We ran PBEsol on HSE06 geometries on N on O's site next to a vacancy of Mg in MgO in Fm-3m (charge +1, spin 1, about Cs symmetry, nucleus: O with 1 N at 1.30 Å and 4 Mg at 2.16 to 2.45 Å, 1.3 Å from the atom with the most spin) and found that its ¹⁷O Fermi contact term is -5.38 MHz, its uniaxial hyperfine constant b of the oxygen-17 nucleus (A∥ = a + 2b) is 15.5 MHz, its ¹⁷O quadrupole coupling constant is -9.12 MHz and its net unpaired spin inside the atomic Voronoi polyhedron is 0.362 electrons.
When Pt on Zn's site in wurtzite ZnO in P63mc (charge -1, spin 1/2, about Cs symmetry, nucleus: O with 3 Zn at 1.90 to 2.01 Å and 1 Pt at 2.04 Å, 2.04 Å from the atom with the most spin, mean of 2 alike) is calculated with hybrid DFT (HSE06), the ¹⁷O Fermi contact term is -6.93 MHz, the uniaxial hyperfine constant b of the oxygen-17 nucleus (A∥ = a + 2b) is -6.82 MHz, the ¹⁷O quadrupole coupling constant is -2.83 MHz, the EFG asymmetry parameter η is 0.49, the net unpaired spin inside the atomic Voronoi polyhedron is 0.034 electrons and the local s-channel spin population (PAW-sphere projection) is 0.001 electrons.
When the magnesium-magnesium pair (MgAl–MgAl) in theta-Al2O3 (charge 0, spin 1, on the Al site with 6 O at a mean 1.93 Å and the Al site with 6 O at a mean 1.93 Å, about Ci symmetry, nucleus: O with 3 Al at 1.77 to 1.88 Å, 2.61 Å from the atom with the most spin, mean of 2 alike) is calculated with hybrid DFT (HSE06), the ¹⁷O Fermi contact term is -5.66 MHz, the uniaxial hyperfine constant b of the oxygen-17 nucleus (A∥ = a + 2b) is -5.01 MHz, the ¹⁷O quadrupole coupling constant is 3.81 MHz, the EFG asymmetry parameter η is 0.37, the net unpaired spin inside the atomic Voronoi polyhedron is 0.055 electrons and the local s-channel spin population (PAW-sphere projection) is 0.002 electrons.
When Ta on Hf's site next to Zr on Hf's site in HfO2 in Pca21 (charge -1, spin 1, about C1 symmetry, nucleus: O with 1 Hf at 2.01 Å, 1 Zr at 2.08 Å and 1 Ta at 2.16 Å, 2.16 Å from the atom with the most spin) is calculated with PBEsol on HSE06 geometries (remark: the electron may be partly the host's own), the ¹⁷O Fermi contact term is 0.83 MHz, the uniaxial hyperfine constant b of the oxygen-17 nucleus (A∥ = a + 2b) is 1.16 MHz, the ¹⁷O quadrupole coupling constant is 1.66 MHz and the net unpaired spin inside the atomic Voronoi polyhedron is 0.071 electrons.
When Sc on Ge's site in rutile GeO2 in P42/mnm (charge 0, spin 1/2, about Cs symmetry, nucleus: O with 2 Ge at 1.95 to 1.97 Å and 1 Sc at 2.16 Å, with the most spin) is calculated with PBEsol on HSE06 geometries, the ¹⁷O Fermi contact term is -13.2 MHz, the uniaxial hyperfine constant b of the oxygen-17 nucleus (A∥ = a + 2b) is -47.7 MHz, the ¹⁷O quadrupole coupling constant is -0.92 MHz and the net unpaired spin inside the atomic Voronoi polyhedron is 0.321 electrons.
We ran DD-PBE0 on HSE06 geometries on the iron-hafnium pair (FeGa–HfGa) in beta-Ga2O3 (charge +1, spin 5/2, on the Ga site with 6 O at a mean 2.00 Å and the Ga site with 6 O at a mean 2.00 Å, about C1 symmetry, nucleus: O with 1 Ga at 1.85 Å, 1 Fe at 2.01 Å and 1 Hf at 2.01 Å, 2.01 Å from the atom with the most spin) and found that its ¹⁷O Fermi contact term is -12.0 MHz, its uniaxial hyperfine constant b of the oxygen-17 nucleus (A∥ = a + 2b) is -2.22 MHz, its ¹⁷O quadrupole coupling constant is -3.67 MHz and its net unpaired spin inside the atomic Voronoi polyhedron is 0.102 electrons.
We ran hybrid DFT (HSE06) on N on O's site next to Sc on Zr's site in monoclinic ZrO2 in P21/c (charge +1, spin 1/2, on the O site with 3 Zr at a mean 2.09 Å, about C1 symmetry, nucleus: O with 2 Zr at 2.03 to 2.12 Å and 1 Sc at 2.12 Å, 2.65 Å from the atom with the most spin) and found that its ¹⁷O Fermi contact term is -4.67 MHz, its uniaxial hyperfine constant b of the oxygen-17 nucleus (A∥ = a + 2b) is -3.54 MHz, its ¹⁷O quadrupole coupling constant is 0.25 MHz, its EFG asymmetry parameter η is 0.51, its net unpaired spin inside the atomic Voronoi polyhedron is 0.022 electrons and its local s-channel spin population (PAW-sphere projection) is 0.001 electrons.
We ran PBEsol on HSE06 geometries on Re on Si's site in alpha-quartz SiO2 in P3221 (charge +2, spin 1/2, about C2 symmetry, nucleus: O with 1 Si at 1.72 Å and 1 Re at 1.77 Å, 1.77 Å from the atom with the most spin, mean of 2 alike) and found that its ¹⁷O Fermi contact term is -1.16 MHz, its uniaxial hyperfine constant b of the oxygen-17 nucleus (A∥ = a + 2b) is -12.6 MHz, its ¹⁷O quadrupole coupling constant is -3.79 MHz and its net unpaired spin inside the atomic Voronoi polyhedron is 0.074 electrons.
When cobalt at the hafnium position (CoHf) in zircon-type HfSiO4 (charge -1, spin 2, about C2v symmetry, nucleus: O with 1 Si at 1.63 Å, 1 Co at 2.07 Å and 1 Hf at 2.23 Å, 2.07 Å from the atom with the most spin, mean of 2 alike) is calculated with r2SCAN on HSE06 geometries (remark: in a test radical the isotropic part was over 25% off the all-electron value), the ¹⁷O Fermi contact term is -23.5 MHz and the uniaxial hyperfine constant b of the oxygen-17 nucleus (A∥ = a + 2b) is -3.49 MHz.
When the yttrium-hydrogen pair (Y_Zr–H_i) in ZrHfO4 in Pc (polar orthorhombic phase, Hf and Zr in alternate (001) planes, charge +1, spin 1/2, about C1 symmetry, nucleus: O with 2 Hf at 2.10 to 2.15 Å, 1 O at 2.34 Å and 1 Y at 2.40 Å, with the most spin) is calculated with DD-PBE0 on HSE06 geometries (remark: a lower, rearranged state exists), the ¹⁷O Fermi contact term is -46.8 MHz, the uniaxial hyperfine constant b of the oxygen-17 nucleus (A∥ = a + 2b) is -91.7 MHz, the ¹⁷O quadrupole coupling constant is -9.81 MHz and the net unpaired spin inside the atomic Voronoi polyhedron is 0.587 electrons.
When an oxygen–yttrium divacancy (VO–VY) in cubic Y2O3 (charge 0, spin 1/2, on the Y site with 6 O at a mean 2.28 Å, about C1 symmetry, nucleus: O with 3 Y at 2.14 to 2.19 Å, 3.27 Å from the atom with the most spin) is calculated with r2SCAN on HSE06 geometries (remark: this charge is never the stable one; in a test radical the isotropic part was over 25% off the all-electron value), the ¹⁷O Fermi contact term is -5.03 MHz and the uniaxial hyperfine constant b of the oxygen-17 nucleus (A∥ = a + 2b) is -5.37 MHz.
When the silicon-oxygen pair (Si_La–O_i) in A-type La2O3 (charge +2, spin 1/2, about Cs symmetry, nucleus: O with 4 La at 2.34 to 2.41 Å and 1 O at 2.58 Å, 2.58 Å from the atom with the most spin) is calculated with r2SCAN on HSE06 geometries (remark: in a test radical the isotropic part was over 25% off the all-electron value), the ¹⁷O Fermi contact term is -8.36 MHz and the uniaxial hyperfine constant b of the oxygen-17 nucleus (A∥ = a + 2b) is -7.65 MHz.